DFT results

At the DFT (LDA) level, the Al2 Nb2 Ti3(0001) surface (space group R-3m) (20.0 Å slab) shows a density of states within about 0.2 eV of the Fermi level of 1.186 states/eV per atom.
At the DFT (LDA) level, the zinc telluride(10-10) surface (space group P63mc) (11.1 Å slab) shows an electron affinity of 3.97 eV. Experimentally, ZnTe (F-43m) has an electron affinity of 3.5 eV (300 K).
According to DFT (r2SCAN), the (110) surface of PtAu3 (space group P4/mmm) (4.1 Å film) has a work function of 5.55 eV.
At the DFT (r2SCAN) level, a (110) film of HfTiMoNi (about 9 Å thick, with Pt for the outermost Ni) shows a work function of 4.50 eV.
At the DFT (r2SCAN) level, C substituting for Ga in chalcopyrite CuGaS2 (space group I-42d) (25% C) shows a net spin moment of the cell of 1 μB and a largest spin moment on one atom of 0.398 μB.
At the DFT (r2SCAN) level, a rubidium atom occupying a strontium lattice site (Rb_Sr) in double perovskite Sr2CoNbO6 (space group Fm-3m) (on 1 of 8 sublattice sites) (remark: doubtful: the cells may be in different spin or electronic states, so their differences needn't come from the stated change) shows a net spin moment of the cell of 17 μB.
According to DFT-PBEsol, a tin atom occupying an indium lattice site (Sn_In) (site 1 of 2) in In6 Y1 Zn1 (space group P4/mmm) (on 1 of 24 sublattice sites) has a substitution energy of -0.12 eV.
At the LMBJ level, a chromium atom occupying an iridium lattice site (Cr_Ir) in arsenopyrite-type iridium dinitride (on 1 of 16 sublattice sites) (remark: doubtful: the moment doesn't fit the electron count, so bands are partly filled on this k-mesh) shows a net spin moment of the cell of 2.852 μB and a largest spin moment on one atom of 2.507 μB.